rearranged form of bare β-Si3N4(0001), after replacing 2 N by 3 O at 2.0 places per nm², 1.50 nm² cell | rev-vdW-DF2//r²SCAN+rVV10 (remark: a rebuilt layer, which a real surface needn't reach) | vacuum-level shift ΔE_vac from the unmodified surface, with the slab-interior potential as reference: 0.29 eV
Si(111):Cl with one Cl on every top-layer Si atom, plus 3.5 adsorbed Cl per nm², 1.15 nm² cell | r²SCAN+rVV10 (remark: a rebuilt layer, which a real surface needn't reach; this method missed its lab check on level shifts) | vacuum-level shift ΔE_vac from the unmodified surface, with the slab-interior potential as reference: 0.22 eV
initially clean wurtzite ZnO (10-10) with 4.5 O per nm² replaced by F at 2 F per O, 1.34 nm² cell | rev-vdW-DF2//r²SCAN+rVV10 | vacuum-level shift ΔE_vac from the unmodified surface, with the slab-interior potential as reference: 1.22 eV
Si0.5Ge0.5(100)-(2×1) surface with one H on each dimer atom, after Cl has replaced 3.3 H per nm², 1.23 nm² cell | HSE06//r²SCAN+rVV10 (remark: one random arrangement of the alloy; r2SCAN+rVV10 missed its lab check on level shifts) | vacuum-level shift ΔE_vac from the unmodified surface, with the slab-interior potential as reference: 0.70 eV
surface-hydroxylated m-HfO2(001) having 7.6 bridging hydroxyls (OH) per nm² and then taking up 0.9 HCl/nm², 1.05 nm² cell | HSE06//r²SCAN+rVV10 | vacuum-level shift ΔE_vac from the unmodified surface, with the slab-interior potential as reference: 0.05 eV
HCl/In2O3(111) (bixbyite phase, coverage 0.6 nm⁻², clean starting surface), 1.78 nm² cell | RPBE//r²SCAN+rVV10 | vacuum-level shift ΔE_vac from the unmodified surface, with the slab-interior potential as reference: -0.01 eV
α-quartz SiO2(0001) with 9.7 geminal silanols per nm², after adsorbing 2.8 HCl per nm², 1.44 nm² cell | RPBE//r²SCAN+rVV10 | vacuum-level shift ΔE_vac from the unmodified surface, with the slab-interior potential as reference: 0.49 eV
initially bare α-Al2O3(0001), after adsorbing 2.9 HF per nm², 1.37 nm² cell | r²SCAN+rVV10 | vacuum-level shift ΔE_vac from the unmodified surface, with the slab-interior potential as reference: 2.22 eV
initially bare amorphous InGaZnO4, after replacing 12.0 O per nm² by S, 1.16 nm² cell | rev-vdW-DF2//r²SCAN+rVV10 (remark: a rebuilt layer, which a real surface needn't reach; one patch of a glass that a learned potential made; the slab may be too thin) | vacuum-level shift ΔE_vac from the unmodified surface, with the slab-interior potential as reference: 0.23 eV
F-substituted m-ZrO2(-111), initially bare, with 1.5 O per nm² removed and 2 F added for each, 1.33 nm² cell | rev-vdW-DF2//r²SCAN+rVV10 | vacuum-level shift ΔE_vac from the unmodified surface, with the slab-interior potential as reference: 0.14 eV
initially bare AlN(10-10), after adsorbing 13.0 F per nm², 0.93 nm² cell | HSE06//r²SCAN+rVV10 (remark: a rebuilt layer, which a real surface needn't reach; not fully relaxed) | vacuum-level shift ΔE_vac from the unmodified surface, with the slab-interior potential as reference: 2.04 eV
fluorine-modified α-MoO3(010) (1.5 O/nm² of the bare surface replaced, each by 2 F), 1.29 nm² cell | RPBE//r²SCAN+rVV10 (remark: the slab may be too thin) | vacuum-level shift ΔE_vac from the unmodified surface, with the slab-interior potential as reference: -0.08 eV
pristine rutile TiO2(110) after substitution of 2 Cl for each of 7.8 O/nm², 1.15 nm² cell | RPBE//r²SCAN+rVV10 (remark: a rebuilt layer, which a real surface needn't reach; sensitive to the slab's thickness) | vacuum-level shift ΔE_vac from the unmodified surface, with the slab-interior potential as reference: 1.39 eV
OH-terminated β-Ga2O3(010) (5.8 terminal and 5.8 bridging groups per nm²) after exchange of 0.7 OH groups per nm² for fluorine, 1.37 nm² cell | HSE06//r²SCAN+rVV10 | vacuum-level shift ΔE_vac from the unmodified surface, with the slab-interior potential as reference: 0.26 eV